Computed values

According to DFT-HSE06, Cu on Ge's site in Ge4SeS3 (space group P-1) (an ordered alloy, on the 2i site with 2 S + 1 Se neighbours at a mean 2.48 Å) has a shortest Cu–S bond length, q = 0 of 2.21 Å, a displacement of Cu from the lattice site in charge state 0 of 0.77 Å, a shortest Cu–S bond length, q = -1 of 2.24 Å, a displacement of Cu from the lattice site in charge state -1 of 0.85 Å, a shortest Cu–S bond length, q = -3 of 2.41 Å and a displacement of Cu from the lattice site in charge state -3 of 0.13 Å.